{"formula": "N on O's site in amorphous Ga-Zn oxide (Ga:Zn = 2:1)", "case": "at an O site originally bonded to Ga at 1.87 Å, Ga at 1.90 Å, Ga at 1.94 Å, Fermi level at the conduction band minimum, against ½N2 and ½O2", "xc": "HISS", "remark": "a learned potential made the glass; not checked against measurements, and a related check on crystals missed; a single hole may be bound too weakly; one site in one model", "formation energy (charge 0) [eV]": 4.41}